Simulation summary

Within r²SCAN+rVV10, an F atom (bonded to Al and Ru of the surface; one of 2 alike) of reacted NF3 (split into N (on Al and Ru) and 3 × F (on Al and Ru)) on clean RuAl(110) surface (adsorbate coverage of 1.00 per nm²) (remark: other products may be lower) is found to have a F–Al bond length to the surface of 1.75 Å, a F–Ru bond length to the surface of 2.37 Å and a height along the surface normal, measured from the adsorbate-free slab's topmost heavy atom of 1.5 Å. Within r²SCAN+rVV10, an F atom (bonded to Al; accepting 2 H bonds from O) of intact adsorbed AlMe2F on hydroxylated α-Al2O3(0001) surface with 15.3 bridging OH groups per nm² (adsorbate coverage of 0.73 per nm²) is found to have a bond length d(F-Al) of 1.72 Å, a minimum H···A hydrogen-bond distance with this atom as acceptor A and O as donor of 1.75 Å and a height along the surface normal, measured from the adsorbate-free slab's topmost heavy atom of 2.2 Å.